DFT results

1L-NbOI₂ (NbOI₂-type), at -2% strain along the metal-oxygen chain axis with the other axis held, relaxed from a polar start | PBEsol (remark: not checked against measurements; it has no polar well) | lattice constant along the metal-oxygen chain axis 3.783 Å | lattice constant along the halogen-bridged axis 7.466 Å | thickness between its outer atomic planes 4.56 Å | metal dimerization (long minus short metal-metal distance across the halogen bridges) 1.256 Å | 2D stress along the metal-oxygen chain axis (positive if tensile) -5.00 N/m | 2D stress along the halogen-bridged axis (positive if tensile) -0.05 N/m